When a Ru atom (bonded to 8 C) of intact adsorbed RuCpEt(CO)2 on Ru(0001), with a quarter layer of O in hcp hollows (2×2) (coverage 0.99 per nm²) is calculated with PBEsol ΔSCF on r2SCAN+rVV10 geometries (remark: its lab check passed, but had no case like this; at best metastable, as a reacted form is lower; less sure for a transition metal in a compound), the BE(Ru 3d5/2) relative to the Fermi edge with single-line experimental calibration is 280.60 eV and the Ru 3d5/2 core-level shift with respect to the substrate line is 0.61 eV.